{"formula": "Y6PTe5", "sg": "C2/m", "xc": "r²SCAN+rVV10", "optical dielectric constant (real part, 633 nm)": 0.32, "dielectric loss factor ε″ at 633 nm wavelength": 4.8}
{"formula": "Ni₄Sc₂YGe₄", "sg": "Immm, No. 71", "xc": "DFT (r2SCAN)", "optical dielectric constant (real part, 633 nm)": 6.8, "dielectric loss factor ε″ at 633 nm wavelength": 20}
{"formula": "perovskite-type Rh₃GdB", "xc": "DFT (r2SCAN)", "optical dielectric constant (real part, 633 nm)": 15, "dielectric loss factor ε″ at 633 nm wavelength": 30}
{"formula": "In₉Zn₂Ca₃", "sg": "Immm, No. 71", "xc": "DFT (r2SCAN)", "optical dielectric constant (real part, 633 nm)": -10, "dielectric loss factor ε″ at 633 nm wavelength": 28}
{"formula": "GaRu₂Sc₂", "sg": "P4/mbm, No. 127", "xc": "DFT (r2SCAN)", "optical dielectric constant (real part, 633 nm)": 4.2, "dielectric loss factor ε″ at 633 nm wavelength": 27}
{"formula": "AlZn₂Cu₈", "sg": "C2/m, No. 12", "xc": "DFT (r2SCAN)", "optical dielectric constant (real part, 633 nm)": -16, "dielectric loss factor ε″ at 633 nm wavelength": 2.7}
{"formula": "VZn6", "sg": "Fm-3m", "xc": "DFT (r2SCAN)", "optical dielectric constant (real part, 633 nm)": 2.6, "dielectric loss factor ε″ at 633 nm wavelength": 14}
{"formula": "PtNi₂Mo", "sg": "Pnma, No. 62", "xc": "DFT (r2SCAN)", "optical dielectric constant (real part, 633 nm)": 6.5, "dielectric loss factor ε″ at 633 nm wavelength": 48}